amorphous In-Ga-Zn oxide (In:Ga:Zn = 4:1:1), metal atom (of those within 4 Å) whose 1s level changes most at an O vacancy (charge +2) / LAK ΔSCF on r2SCAN geometries (remark: not checked against measurements; a learned potential made the glass; most sites include a lasting rearrangement of the glass) / 1-sigma scatter of the In 3d core-electron binding energy shift (ΔCEBE) across 13 sites where the atom concerned is indium: 0.41 eV